InAl2BAs4 [P3m1] by DFT-r2SCAN → mean density of states in a window of roughly ±0.2 eV centred on EF 0.031 states/eV per atom
O₆RuSr₂Zr [I4/m] by DFT-PBEsol → mean density of states in a window of roughly ±0.2 eV centred on EF 0.270 states/eV per atom, spin polarisation near the Fermi level -96.19 %, largest atomic spin magnetic moment 1.081 Bohr magnetons
GaIr₄Zr [F4̄3m] by AM05 → mean density of states in a window of roughly ±0.2 eV centred on EF 1.007 states/eV per atom
tantalum phosphide [P6̄m2], ε_biax = +1.2% in the (0001) plane by DFT (LDA) → mean density of states in a window of roughly ±0.2 eV centred on EF 0.170 states/eV per atom, average electron speed at the Fermi level 3.972 10⁵ m/s, strain energy per atom 4.356 meV/atom, mean biaxial stress (tension positive) 3.751 GPa
C₃HfSi₃Sn [P3m1] by DFT (LDA) → mean density of states in a window of roughly ±0.2 eV centred on EF 0.342 states/eV per atom
BiFe₂O₆Ti [R3] by DFT-PBEsol (remark: not the ground state) → mean density of states in a window of roughly ±0.2 eV centred on EF 0.571 states/eV per atom, spin polarisation near the Fermi level -99.13 %, largest atomic spin magnetic moment 3.498 Bohr magnetons
B₂InN₅Sc₂ [Immm] by DFT-r2SCAN → mean density of states in a window of roughly ±0.2 eV centred on EF 0.087 states/eV per atom
CdFe₃Sn [R3m], ε_biax = +1.5% in the (0001) plane, all other strains zero by DFT-PBE → mean density of states in a window of roughly ±0.2 eV centred on EF 0.925 states/eV per atom, spin polarisation near the Fermi level -43.58 %, largest atomic spin magnetic moment 2.283 Bohr magnetons, strain energy per atom 4.084 meV/atom, mean biaxial stress (tension positive) 3.003 GPa
NSbSiSn [P3m1], at 6 gigapascals by DFT-r2SCAN → mean density of states in a window of roughly ±0.2 eV centred on EF 0.171 states/eV per atom, average electron speed at the Fermi level 6.042 10⁵ m/s
BiLiPtRh [F4̄3m] by WC (remark: doubtful: the average over energy may be far from the value at the Fermi level itself, and can even change the other way) → mean density of states in a window of roughly ±0.2 eV centred on EF 0.877 states/eV per atom
C₂NbTa [P6̄m2], at 5 GPa, starting from the P6̄m2 structure by DFT-PBE → mean density of states in a window of roughly ±0.2 eV centred on EF 0.440 states/eV per atom, average electron speed at the Fermi level 6.005 10⁵ m/s
Mo₂W₃ [Fmmm], ε_biax = -3% in the (001) plane by revPBE → mean density of states in a window of roughly ±0.2 eV centred on EF 0.524 states/eV per atom
Ag₂CuMo₂ [I4mm] by DFT-PBEsol → mean density of states in a window of roughly ±0.2 eV centred on EF 0.770 states/eV per atom
CoLa₂Ni [R3m], at 2 gigapascals by TPSS → mean density of states in a window of roughly ±0.2 eV centred on EF 1.173 states/eV per atom
CGe₂Si [P4̄m2], ε_biax = -1% in the (001) plane by DFT-PBE → mean density of states in a window of roughly ±0.2 eV centred on EF 0.071 states/eV per atom, strain energy per atom 2.175 meV/atom, mean biaxial stress (tension positive) -2.014 GPa
CuGa₂Sn [Pmm2] by DFT-r2SCAN → mean density of states in a window of roughly ±0.2 eV centred on EF 0.289 states/eV per atom